BiO$_{3}$Sb in No. 62 by r²SCAN+D4 → crystallographic density D$_{x}$ 7.26 g/cm^3
Cd$_{4}$Cs$_{2}$Se$_{8}$SnZn in No. 15 by HSE06 → calculated min. direct gap 1.89 eV
InLiPtZr in No. 216 by HSE06 → calculated band gap 1.46 eV
MgO$_{24}$Ti$_{10}$W in No. 71, gap: HSE06, wavelength: 223, period: 90, width: 27, height: 135 by Meep, on r²SCAN with the gap of HSE06 → extinction ratio of the wire-grid polarizer at 223 nm 48.5 dB, optical transmittance of the wire grid at a wavelength of 223 nm 42 %